Computed values

In4Ga2Se5S (space group P3m1)
functional: DD-PBE0
computed largest energy gap near the Fermi level: 1.159 eV
computed occupied-unoccupied gap: 1.159 eV

cubic scandia (space group #206), Si_O, 1-in-24 replacement
functional: DFT-r2SCAN
computed largest energy gap near the Fermi level: 2.151 eV
computed occupied-unoccupied gap: 1.611 eV
observed: undoped Sc2O3 (cubic, Ia-3): band gap = 6.0 eV

ScVAu₄ (space group #123), Ag_Au (next to 5 Au, 4 Sc and 1 V), 1-in-16 replacement
functional: r2SCAN+rVV10
DOS within ~0.4 eV of E_F: 0.455 states/eV per atom
spin polarization P close to the Fermi level: 29.93 %
total spin magnetic moment of the cell: 7.615 μ_B
largest local spin magnetic moment μ_spin: 2.187 μ_B

Cd7S4Se3 (space group R3m), neutral Se vacancy (site 3 of 3), 42-atom cell, from the pure elements
functional: GAM
remark: doubtful: it includes the strain energy of another functional's geometry
ΔE_f: 1.2 eV

stannite-type copper zinc germanium selenide, Nb_Cu, 1-in-8 replacement
functional: PET-MAD-S 1.6 (machine-learned potential)
substitutional energy: 1.4 eV

Mg9Si5 (space group P63/m), Al substituting for Si (site 2 of 3), 1 in 10
functional: AM05
remark: doubtful: it includes the strain energy of another functional's geometry
substitutional energy: 0.7 eV

CuBiO₃ (space group #62)
functional: HISS
remark: doubtful
computed lowest direct band-gap energy E_dir: 0.601 eV

indium tantalate (space group #65), neutral V_O (next to 1 In and 2 Ta), 24-atom simulation cell, with respect to the elemental phases
functional: DFT-HSE06
remark: doubtful: it includes the strain energy of another functional's geometry
ΔE_f: 4.7 eV

Mg₄Rh₃Ni (space group #166)
functional: r2SCAN+rVV10
DOS within ~0.4 eV of E_F: 0.510 states/eV per atom

ScCo₄Sb₂(100) (space group #136), slab thickness = 3.6 Å
functional: DFT-HSE06
DOS within ~0.2 eV of E_F: 0.322 states/eV per atom
spin polarization P close to the Fermi level: -36.36 %
largest local spin magnetic moment μ_spin: 2.114 μ_B

In3PAsSb (space group Pm), neutral P-on-As antisite (site 2 of 2), 24-atom cell, from the pure elements
functional: DFT-PBEsol
ΔE_f: 0.1 eV

MgCd₂Te₃(110) (space group #36), slab thickness = 9.0 Å
functional: DFT-PBEsol
specific surface energy: 0.3 J/m²